DFT results

Formula; Symmetry; Case; Method; Remark; Result; experiment
ScTiIr(10-10) slab; No. 189; 3.8 Å thick film; vdW-DF3-opt1; -; density of electronic states g(E) within roughly 0.2 eV on either side of the Fermi level 1.185 states/eV per atom; -
L12 TaRh3(111) slab; -; 11.1 Å thick film; optPBE-vdW; doubtful: it includes the strain energy of another functional's geometry; E_surf 2.5 J/m^2; -
Cd3Zn2Te5; No. 119; -; r2SCAN meta-GGA; -; me* 0.10 m_0; -
MgAg2Cu(100) slab; No. 119; 9.8 Å thick film; EAM (force field); -; E_surf 0.9 J/m^2; -
Rh3Cu; No. 166; -; HSE06 hybrid DFT; -; theoretical VBM–CBM gap 0.0 eV; -
LaBrI2; -; S_Br center in a sheet, 1 out of 8; PBEsol+D3(BJ); -; E_vac − E_CBM 5.9 eV; -
H4Hg2N2BrCl; No. 25; -; HSE06+D3; -; theoretical VBM–CBM gap 3.6 eV; -
SrVZnF6(11-20) slab; No. 149; 8.1 Å thick film; HSE06 hybrid DFT; -; IP 5.0 eV; -
HfSnGe2O8; Imm2; (100) surface, 9.8 Å film; DFT (PBEsol); -; theoretical VBM–CBM gap 1.0 eV; -
TaPtSe3Te; No. 8; two-dimensional crystal, layer number N = 1; r2SCAN+SOC; doubtful: it includes the strain energy of another functional's geometry; E_form -0.5 eV atom⁻¹; -
Ta4Re2MoIr; No. 47; -; r2SCAN meta-GGA; -; E_form -0.5 eV atom⁻¹; -
Ti5In6(001) slab; No. 71; 19.8 Å thick film; DFT (PBEsol); -; E_surf 1.5 J/m^2; -
FeCo3Ni3; No. 160; -; MACE-MPA-0 (machine-learned potential); -; "c44 79.00 GPa; νH 0.295; polycrystalline longitudinal sound velocity 5.997 km/s; isotropic aggregate VS 3.233 km/s; θD^el 481.5 K"; -
CuAu-ordered copper indium disulfide; -; Zn_In center, Zn doping level: 25%; vdW-DF3-opt1; -; "theoretical widest band gap in the vicinity of the Fermi level 0.249 eV; theoretical HOMO-LUMO energy gap ΔEHL 0.000 eV"; undoped CuInS2 (chalcopyrite, I-42d): band gap = 1.5 eV
Mn4Al3Zn; No. 139; -; SOGGA; -; "density of electronic states g(E) within roughly 0.4 eV on either side of the Fermi level 0.640 states/eV per atom; spin polarization P close to the Fermi level -37.73 %; max. atomic spin moment ms 2.582 μ_B"; -
Fe5Co4(100) slab; No. 139; 8.4 Å thick film; r2SCAN meta-GGA; -; "mean NN distance 2.391 Å; slab thickness between the outermost nuclei 7.064 Å; min. internuclear distance 2.361 Å"; -
MgCd3S3Se; No. 156; neutral v_Cd center (site 3 of 3), supercell size: 32 atoms, reference: pure elements; DFT (PBEsol); -; energy of formation 3.4 eV; -
Rb3OI; No. 221; Br_I center, 1 out of 7; BLYP; -; substitutional energy -0.4 eV; -
BaUSi2O8; No. 63; neutral Si_i center, simulation box of 24 atoms; DD-r2SCANH; doubtful; "theoretical widest band gap in the vicinity of the Fermi level 2.935 eV; total spin magnetic moment of the cell 2 μ_B"; -
BeZn3S4; P-43m; -; DFT (PBEsol); -; average volume per atom 18 Å³/atom; -
YLu3Ni16Cd4; No. 215; -; MACE-MPA-0 (machine-learned potential); -; "polycrystalline shear modulus in the Voigt-Reuss-Hill approximation 55.75 GPa; Young's modulus E in the Hill approximation 146.3 GPa; max. Γ phonon freq. (computed cell) 257.0 cm-1; mixing enthalpy with respect to F-43m YNi4Cd and F-43m LuNi4Cd 0.002 meV/atom; νH 0.312; polycrystalline longitudinal sound velocity 4.589 km/s"; -
K6InTe4Cl; No. 186; Sb_Te center (4-fold site), 1 out of 8; r2SCAN meta-GGA; -; "total spin magnetic moment of the cell 1 μ_B; max. atomic spin moment ms 0.377 μ_B"; -
α-PbO2; Pbcn; Zn substituting for Pb, 1 in 8; DFT (PBEsol); -; "total spin magnetic moment of the cell 2.031 μ_B; max. atomic spin moment ms 0.490 μ_B"; -
Y4AsP2; No. 11; neutral P_As center, supercell size: 28 atoms, reference: pure elements; r2SCAN meta-GGA; -; energy of formation 0.1 eV; -
SrAuZn2Sn; I4mm; neutral Au vacancy, 25-atom cell; DFT (PBEsol); -; density of electronic states g(E) within roughly 0.4 eV on either side of the Fermi level 0.385 states/eV per atom; -
Au8Zn2Sn; No. 12; -; SevenNet-l3i5 (machine-learned potential); -; E_form -0.1 eV atom⁻¹; -
LaPdAuSn2(010) slab; No. 11; 4.6 Å thick film; HSE06 hybrid DFT; doubtful: it includes the strain energy of another functional's geometry; E_surf 0.9 J/m^2; -
Au4Cu3Ga; No. 69; -; DFT (PBEsol); -; average volume per atom 15 Å³/atom; -
Ru2Co3; No. 12; -; r2SCAN meta-GGA; -; net magnetization 1.5 μ_B/atom; -
YMnSiN; P4/nmm; -; DFT (PBEsol); -; "isotropic aggregate VS 3.530 km/s; θD^el 492.0 K"; -
Cu9ZnGa2; P4/mmm; neutral Cu vacancy (site 1 of 4), 48-atom cell, from the pure elements; r2SCAN+rVV10; -; energy of formation 1.1 eV; -
stannite Cu2CdGeSe4; I-42m; -; SCAN+rVV10; doubtful: it includes the strain energy of another functional's geometry; E_form -0.4 eV atom⁻¹; -